Simulation summary

NiAu₂In [I4/mmm, tetragonal], (100)-oriented surface, t_film = 8.1 Å by HSE06 (remark: doubtful) -> DOS within ~0.2 eV of EF 0.390 states/eV per atom
BaBiSbB2O7 [R3] by MACE-MPA-0+D3(BJ) (machine-learned potential) (remark: doubtful: the cell and its end members may not have kept one structure) -> mixing enthalpy with respect to R32 BaSb₂B₂O₇ and R32 BaBi₂B₂O₇ -0.423 meV/atom
PdAu₃ [Pmm2, orthorhombic], neutral Pd vacancy (V_Pd), Au-rich limit, 32-atom supercell by r²SCAN -> E_form 0.65 eV
La₂Ir₃RhGe₄ [P4̄m2, tetragonal], neutral Rh antisite on the Ge site (Rh_Ge) (site 1 of 3), periodic cell with 30 atoms by r²SCAN -> mean outward displacement of first-shell atoms from the defect site 0.061 Å, maximum atomic displacement in the host lattice 0.115 Å
Pd2Al [Pnma], Mo substituting for Pd (site 2 of 2), 6.25% Mo by HSE06 -> DOS within ~0.4 eV of EF 0.307 states/eV per atom
YAu₃ [Pmmn, orthorhombic] by optPBE-vdW -> DOS within ~0.4 eV of EF 0.368 states/eV per atom
delafossite ScCuO₂ [R3̄m, rhombohedral], Fe-on-Cu substitution (Fe_Cu), site fraction 1/7 by r2SCAN+rVV10 (remark: doubtful: the run may have ended in a false, metastable or unconverged electronic or spin state) -> substitution energy 0.77 eV
TaRuRhGe, film, in (100) orientation,, thickness: approx. 8 Å by vdW-DF-C09 -> DOS within ~0.2 eV of EF 0.738 states/eV per atom
Ti₃WAl₂C₂ [P3m1, trigonal], Mo-on-Ti substitution (Mo_Ti) (site 2 of 3), site fraction 1/12 by r²SCAN -> length of lattice vector a 3.020 Å, lattice parameter c 13.65 Å, average of the 3 shortest interatomic distances from the doping site 2.116 Å, volumetric strain based on volume per atom -0.638 %
NbRhCoGa [F4̄3m, cubic] by PET-OMat-S (machine-learned potential) -> compression modulus 186 GPa
ordered In₀.₆Ga₀.₄P [C2, monoclinic], (100)-oriented surface, t_film = 13.5 Å by r²SCAN -> electron affinity (EA) 3.34 eV
SnPt₃S₈ [P2/m, monoclinic], two-dimensional structure, 3 ML by r²SCAN -> electron affinity (EA) 4.80 eV
WIr2Rh [Amm2] by HSE06 -> DOS within ~0.4 eV of EF 0.483 states/eV per atom
Hf₂CSb [R3̄m, rhombohedral] by r2SCAN+rVV10 -> ΔEf -0.81 eV/atom
monoclinic Cu2SiS3 [Cc], (010) surface, 11.0 Å film by HSEsol -> IP 6.08 eV
ordered Mg₀.₇₅Cd₀.₂₅Te [Pm3̄m, cubic] by TM -> DOS within ~0.4 eV of EF 0.198 states/eV per atom, mixing enthalpy with respect to Fm3̄m CdTe and Fm3̄m MgTe 6.667 meV/atom
Au₄GeSb₃ [Pm3̄m, cubic], neutral Au vacancy (V_Au) (next to 6 Sb), periodic cell with 32 atoms by GGA-PBEsol -> DOS within ~0.4 eV of EF 0.443 states/eV per atom
La₂Au₃GaAl₄ [C222, orthorhombic], Ba-on-La substitution (Ba_La), site fraction 1/6 by GGA-PBEsol -> substitution energy 1.07 eV
BaAgSn [P4/nmm, tetragonal], (100)-oriented surface, t_film = 7.3 Å by BEEF-vdW -> work function φ 3.13 eV
Sc₄InC₂S [P6̄m2, hexagonal], neutral S antisite on the In site (S_In), 32-atom simulation cell, with respect to the elemental phases by PET-MAD-S 1.6 (machine-learned potential) -> E_form -1.25 eV
Al₂Si₂O₇ [C2/m, monoclinic], (010)-oriented surface, t_film = 8.1 Å by HSE06 -> E_surf 1.19 J/m^2
HgZnSe2 [Pna21], (100) surface, 7.2 Å film by BLYP+D3 -> IP 5.37 eV
Zr₂Pd₃Te₁₀ [P1̄, triclinic], neutral Pd antisite on the Te site (Pd_Te) (site 1 of 5), 30-atom simulation cell, with respect to the elemental phases by PET-OMAD-S (machine-learned potential) (remark: doubtful: it includes the strain energy of another functional's geometry) -> E_form 1.01 eV
Ni₄Au₂Sn₇ [C2/m, monoclinic], (100)-oriented surface, t_film = 19.7 Å by r2SCAN+rVV10 -> E_surf 1.15 J/m^2